{"compound": "AgCr2Se4", "space_group": "Fd-3m", "method": "DFT-r2SCAN", "nearest-neighbour bond length d(Cr–Se) [Å]": 2.53, "nearest-neighbour bond length d(Ag–Se) [Å]": 2.56}
{"compound": "ordered MgSn0.5Si0.5As2", "space_group": "I-4", "method": "DFT-r2SCAN", "NLO coefficient d_powder [pm/V]": 67.5, "maximum SHG coefficient d for parallel pump and harmonic polarizations [pm/V]": 92.2, "Miller δ [pm/V]": 0.123}